With HSE06@PBE, we obtain for SnCa₂TeO₆ (C2/m, monoclinic) (+1.5% (001) biaxial strain) a calculated smallest direct gap of 2.845 eV.
With GLLB-SC, we obtain for SnZr₂SrBa₂O₉ (P3m1, trigonal) (+1% (0001) biaxial strain) a calculated smallest direct gap of 7.194 eV.
Calculations on ordered Na₁.₅Li₁.₅P (P3m1, trigonal) with GW (G0W0 from PBEsol) yield a calculated smallest direct gap of 1.741 eV.
Calculations on ordered Ge₀.₇₅Si₀.₂₅ (P4̄m2, tetragonal) ((100) in-plane biaxial strain of -3%, no out-of-plane cell relaxation) with HSEsol (remark: doubtful: the step to a band edge, which was taken from another method's bands, may not hold here) yield a calculated smallest direct gap of 0.699 eV.